{"compound": "CdTe", "space_group": "P4/nbm, #125", "method": "DFT-PBE", "total magnetic moment per atom [μB per atom]": 0.00}
{"compound": "Cs2LiNbS4", "space_group": "P-1, #2", "method": "HSEsol", "total magnetic moment per atom [μB per atom]": 0.00}
{"compound": "CuNiF5", "space_group": "C2/c, #15", "method": "r2SCAN+U", "total magnetic moment per atom [μB per atom]": 0.00}
{"compound": "TlZn2GaTe4", "space_group": "Ama2, #40", "method": "DFT-r2SCAN", "total magnetic moment per atom [μB per atom]": 0.00}
{"compound": "LiCu3SeS", "space_group": "P2_1/m, #11", "method": "DFT-r2SCAN", "total magnetic moment per atom [μB per atom]": 0.00}
{"compound": "SrAlGe", "space_group": "P-6m2, #187", "method": "DFT-r2SCAN", "total magnetic moment per atom [μB per atom]": 0.00}
{"compound": "Sr2MnTaO6", "space_group": "I4/m", "method": "DFT-PBE", "total magnetic moment per atom [μB per atom]": 0.00}
{"compound": "CeU2O6", "space_group": "C2/c", "method": "r2SCAN+U", "total magnetic moment per atom [μB per atom]": 0.44}
{"compound": "CuZn2Mn3O8", "space_group": "C2/m, #12", "method": "DFT-r2SCAN", "total magnetic moment per atom [μB per atom]": 0.29}
{"compound": "InGaTe2", "space_group": "P63mc", "method": "DFT-r2SCAN", "total magnetic moment per atom [μB per atom]": 0.00}
{"compound": "Cs2Cu2ZrS4", "space_group": "P4_2/mcm, #132", "method": "DFT-r2SCAN", "total magnetic moment per atom [μB per atom]": 0.00}
{"compound": "Rb3Mo2Br9", "space_group": "R3m, #160", "method": "r2SCAN+rVV10", "total magnetic moment per atom [μB per atom]": 0.43}
{"compound": "K6TiTe4", "space_group": "P6_3mc, #186", "method": "DFT-r2SCAN", "remark": "the magnetic order is undecided", "total magnetic moment per atom [μB per atom]": 0.18}
{"compound": "Na2SO4", "space_group": "Cmcm, #63", "method": "DFT-HSE06", "total magnetic moment per atom [μB per atom]": 0.00}
{"compound": "U2Ni3Si", "space_group": "P6_3/mmc, #194", "method": "DFT-PBEsol", "total magnetic moment per atom [μB per atom]": 0.42}
{"compound": "Ba2PbTiO6", "space_group": "Amm2, #38", "method": "DFT-HSE06", "total magnetic moment per atom [μB per atom]": 0.00}